Simulation summary

cubic Fr2BiCuBr6 (francium bismuth copper bromide) (Fm-3m) was studied in r²SCAN+rVV10, where its highest-frequency Br NQR line equals 111 MHz.